DFT results

formula & symmetry & method & result \\
\hline
ordered In$_{0.5}$AlGa$_{0.5}$O$_{3}$ & R3 & SevenNet-l3i5 (machine-learned potential) & Hill shear modulus 98.52 GPa; aggregate Young's modulus Y (VRH) 252.6 GPa; elastic tensor component C$_{11}$ 367.4 GPa; elastic tensor component C$_{12}$ 155.3 GPa; elastic tensor component C$_{13}$ 100.7 GPa; elastic tensor component C$_{33}$ 306.4 GPa \\
Ag$_{3}$Br$_{2}$I & I4/mmm & PET-MAD-S 1.6 (machine-learned potential) & Hill shear modulus 7.72 GPa; aggregate Young's modulus Y (VRH) 21.77 GPa; elastic tensor component C$_{11}$ 52.74 GPa; elastic tensor component C$_{12}$ 33.63 GPa; elastic tensor component C$_{13}$ 31.89 GPa; elastic tensor component C$_{33}$ 66.81 GPa \\
Al2SbAs & Pmn21 & PET-OMat-S (machine-learned potential) & Hill shear modulus 33.76 GPa; aggregate Young's modulus Y (VRH) 84.56 GPa; highest zone-center phonon frequency of the computed cell 354.2 cm⁻¹ \\
TaRuN & P4/nmm & PET-MAD-S 1.6 (machine-learned potential) & Hill shear modulus 156.5 GPa; aggregate Young's modulus Y (VRH) 392.0 GPa; elastic tensor component C$_{11}$ 451.1 GPa; elastic tensor component C$_{12}$ 243.6 GPa; elastic tensor component C$_{13}$ 147.0 GPa; elastic tensor component C$_{33}$ 416.5 GPa \\